Simulation summary

r2SCAN run on intermetallic Pd3Ag (Imm2) finished: distance between nearest silver atoms = 2.77 angstrom, distance between nearest palladium atoms = 2.77 angstrom
r2SCAN run on intermetallic AcRh3Sn2 (P6/mmm) finished: bare Drude plasma energy = 4.24 eV, lowest unscreened intraband plasma energy over electric-field directions = 2.47 eV, ħω of the lowest plasmon = 12.51 eV, localised surface plasmon Q factor (−ε_1/ε_2) for 633 nm light = 0.32, solar absorptance at zero transmittance = 43 %, VLT (10 nm film) = 36 %
r2SCAN run on Mg5In2 (Cmcm) finished: bare Drude plasma energy = 6.24 eV, lowest unscreened intraband plasma energy over electric-field directions = 5.02 eV, ħω of the lowest plasmon = 11.38 eV, localised surface plasmon Q factor (−ε_1/ε_2) for 633 nm light = 1.3, solar absorptance at zero transmittance = 19 %, VLT (10 nm film) = 14 %
r2SCAN run on NaMnFeS3 (sodium manganese iron sulfide) (P2_1/m) finished: number of electrons in occupied 3d states per Mn atom = 5.3, mean energy of the filled manganese 3d states measured from the Fermi level = -3.30 eV, number of electrons in occupied 3d states per Fe atom = 6.3, mean energy of the filled iron 3d states measured from the Fermi level = -3.96 eV, number of electrons in occupied 3p states per S atom = 4.9, mean energy of the filled sulfur 3p states measured from the Fermi level = -3.49 eV
r2SCAN run on Ca2Pd3GeSi4 (P-4m2) finished: calculated E_g = 0.00 eV
HSE06 run on Mg3CoBr8 (R-3m) finished: calculated E_g = 3.77 eV
r2SCAN run on Y2Fe2C3 (yttrium iron carbide) (C2/m) finished: electronic DOS at the Fermi energy = 0.45 per eV per atom
r2SCAN run on KZn(HSO4)(SO4)·2H2O (P1) finished: distance to the convex hull = 3 meV per atom, energy of cohesion = 4.00 eV/atom, ρ = 2.70 g/cm3